scheelite-type O4VY, nickel incorporated on the vanadium sublattice (Ni_V), 25% Ni-doped by r2SCAN+rVV10 (remark: doubtful: the cells may be in different spin or electronic states, so their differences needn't come from the stated change) -> total spin moment m_s of the cell 5 μ_B, maximum atom-resolved spin moment 2.140 μ_B
HfO6PtSr2 (C2/m), neutral strontium vacancy defect (Vac_Sr), 30-atom supercell by DD-RSH-CAM (remark: doubtful) -> total spin moment m_s of the cell 2 μ_B
S6SnTiZr (P3m1), neutral hydrogen in an interstitial position (H_i), 36-atom supercell by HSE06+D3(BJ) (remark: doubtful) -> total spin moment m_s of the cell 0.500 μ_B, maximum atom-resolved spin moment 0.093 μ_B
orthorhombic CuGeO3 (Pmma), gallium incorporated on the copper sublattice (Ga_Cu), 1 of 6 replaced by r2SCAN (remark: not the ground state) -> total spin moment m_s of the cell 4.002 μ_B, maximum atom-resolved spin moment 0.637 μ_B